Computed values

Compound & Space group & Case & Functional & Remark & γ_surf [J/m2] & experiment \\
\hline
FeMoCsP2 & I-4m2 & (100)-oriented surface, 3.9-Å-thick slab & PET-OMat-S (machine-learned potential) & - & 0.89 & - \\
YAgTe2 & P-421m & (100) surface, 6.9 Å film & PET-OMAD-S (machine-learned potential) & - & 0.38 & - \\
D022-Ga3Ti & I4/mmm & (100)-oriented surface, 7.5-Å-thick slab & WC & doubtful: it includes the strain energy of another functional's geometry & 1.67 & - \\
Li4CdP2 & R-3m & (11-20) surface, 10.9 Å film & PBE+D3(BJ) & doubtful: it includes the strain energy of another functional's geometry & 0.72 & - \\
AlGa2As3 & Imm2 & (010)-oriented surface, 18.3-Å-thick slab & PET-OMAD-S (machine-learned potential) & - & 0.63 & - \\
NbSiAs & P4/nmm & (100)-oriented surface, 10.4-Å-thick slab & DFT (LDA) & doubtful: it includes the strain energy of another functional's geometry & 2.18 & - \\
Pb2Rh & I4/mcm & (101)-oriented surface, 11.2-Å-thick slab & DFT (PBEsol) & doubtful: it includes the strain energy of another functional's geometry & 0.76 & - \\
HgCdS2 & Pmn2_1 & (100)-oriented surface, 8.5-Å-thick slab & PW91 & doubtful: it includes the strain energy of another functional's geometry & 0.23 & - \\
BN & F-43m & (110) surface, 6.4 Å film & WC & doubtful: it includes the strain energy of another functional's geometry & 3.17 & - \\
In5As4Sb & I-4m2 & (100)-oriented surface, 6.6-Å-thick slab & PBE+D3 & doubtful: it includes the strain energy of another functional's geometry & 0.64 & - \\
Mo3W2Nb & C2/m & (100)-oriented surface, 14.2-Å-thick slab & DFT (r2SCAN) & - & 3.92 & - \\
Zn4CdSe5 & R3m & (11-20)-oriented surface, 8.2-Å-thick slab & DFT (PBE) & - & 0.27 & - \\
Fe2O3 & R-3c & (0001)-oriented surface, 8.8-Å-thick slab & DFT (PBE) & doubtful: it includes the strain energy of another functional's geometry & 1.16 & Fe2O3 (haematite, R-3c): mean surface energy 1.357 J/m² (surface free energy in vacuo) \\
Ga3InSb4 & R3m & (11-20)-oriented surface, 8.9-Å-thick slab & DFT (PBE) & - & 0.37 & - \\
ZrHfAs4 & Pmn2_1 & (100)-oriented surface, 7.3-Å-thick slab & PET-OMat-S (machine-learned potential) & - & 1.06 & - \\
δ-TiH2 & Fm-3m & (111)-oriented surface, 7.7-Å-thick slab & PW91 & doubtful: it includes the strain energy of another functional's geometry & 1.28 & - \\
CrTiC2 & R-3m & (10-10)-oriented surface, 5.1-Å-thick slab & MACE-MPA-0 (machine-learned potential) & - & 3.20 & - \\
AlNiRuTi & P4mm & (110)-oriented surface, 8.7-Å-thick slab & DFT (PBEsol) & doubtful: it includes the strain energy of another functional's geometry & 2.12 & - \\
TiSe & Pnma & (001) surface, 12.3 Å film & DFT (PBEsol) & - & 1.28 & - \\
AlB2N3 & Imm2 & (100)-oriented surface, 6.8-Å-thick slab & DFT (LDA) & doubtful: it includes the strain energy of another functional's geometry & 2.18 & - \\
Zn2SSe & Cm & (010)-oriented surface, 9.7-Å-thick slab & DFT (LDA) & doubtful: it includes the strain energy of another functional's geometry & 0.60 & - \\
rock-salt ScN & Fm-3m & (001) surface, 20.3 Å film & r²SCAN+D3(BJ)-ATM & - & 1.58 & - \\
MoTiSi2 & P2_1/m & (010)-oriented surface, 8.0-Å-thick slab & SevenNet-0 (machine-learned potential) & - & 1.57 & - \\
Al6MoTi & C2/m & (010)-oriented surface, 5.7-Å-thick slab & DFT (PBE) & - & 1.83 & - \\
monoclinic HfO2 & - & (001)-oriented surface, 7.8-Å-thick slab & MACE-MPA-0 (machine-learned potential) & - & 1.11 & - \\
Zr5C2N3 & C2/m & (100) surface, 7.3 Å film & DFT (PBEsol) & - & 2.11 & - \\
Ruddlesden-Popper ZrBa2S4 & - & (100)-oriented surface, 12.3-Å-thick slab & DFT (PBEsol) & - & 0.49 & - \\
WC-type NbN & - & (11-20)-oriented surface, 8.8-Å-thick slab & DFT (PBEsol) & - & 3.22 & - \\
NbTi3CN3 & Cm & (010)-oriented surface, 4.5-Å-thick slab & MACE-MPA-0 (machine-learned potential) & - & 2.94 & - \\
NbTe4 & P4/mcc & (110)-oriented surface, 14.0-Å-thick slab & DFT (PBEsol) & doubtful: it includes the strain energy of another functional's geometry & 0.30 & - \\
BaNiS2 & P4/nmm & (100) surface, 4.4 Å film & PET-OMAD-S (machine-learned potential) & - & 0.63 & - \\
Al2Ga2GeO8 & C2/m & (001)-oriented surface, 7.6-Å-thick slab & MS2 & doubtful: it includes the strain energy of another functional's geometry & 1.32 & - \\